[r2SCAN] SrLaPtAu (Amm2): wavelength (dip in reflectance) = 610 nm, reflectance (dip in reflectance) = 32 %
[r2SCAN] CuAl (P6/mmm): wavelength (dip in reflectance) = 440 nm, reflectance (dip in reflectance) = 51 %
[r2SCAN] PtPdNb6 (Pm-3, cubic): wavelength (dip in reflectance) = 580 nm, reflectance (dip in reflectance) = 64 %
[r²SCAN+rVV10] Sr3La2Pt4Zn2 (P-3m1): wavelength (dip in reflectance) = 400 nm, reflectance (dip in reflectance) = 27 %
[r2SCAN] Sn3Zn6Sr2 (P-62m, hexagonal): wavelength (dip in reflectance) = 660 nm, reflectance (dip in reflectance) = 49 %
[r2SCAN] Al3Ca (P63/mmc, hexagonal): wavelength (dip in reflectance) = 610 nm, reflectance (dip in reflectance) = 64 %
[r2SCAN] InRhY2 (P4/mmm, tetragonal): wavelength (dip in reflectance) = 430 nm, reflectance (dip in reflectance) = 42 %
[r²SCAN+rVV10] BiLaCa (I4/mmm, tetragonal): wavelength (dip in reflectance) = 670 nm, reflectance (dip in reflectance) = 29 %
[r2SCAN] ZnHfGe (I4/mmm, tetragonal): wavelength (dip in reflectance) = 610 nm, reflectance (dip in reflectance) = 42 %
[r2SCAN] Pd5Zr (Cmmm, orthorhombic): wavelength (dip in reflectance) = 690 nm, reflectance (dip in reflectance) = 53 %
[r2SCAN] double perovskite ReLuBa2O6: wavelength (dip in reflectance) = 690 nm, reflectance (dip in reflectance) = 3 %
[r2SCAN] PdNiAs (P4/nmm, tetragonal): wavelength (dip in reflectance) = 720 nm, reflectance (dip in reflectance) = 45 %
[r2SCAN] ScRuP (P-62m): wavelength (dip in reflectance) = 690 nm, reflectance (dip in reflectance) = 44 %
[r2SCAN] Mg3AmP3 (P63/mmc, hexagonal): wavelength (dip in reflectance) = 550 nm, reflectance (dip in reflectance) = 20 %
[r2SCAN] Y2RuRh (Fm-3m): wavelength (dip in reflectance) = 420 nm, reflectance (dip in reflectance) = 35 %
[r2SCAN] Sc4Ir3Zn (R-3m): wavelength (dip in reflectance) = 430 nm, reflectance (dip in reflectance) = 31 %